First-principles data

zinc-blende CdTe in F-43m, Ni on Cd's site, with the pure elements as reservoirs
functional: rev-vdW-DF2 with HSE06 band edges
remark: not checked against measurements
defect formation energy at mid-gap: 1.51 eV
favored charge state for the Fermi level at the gap center: 0.00 e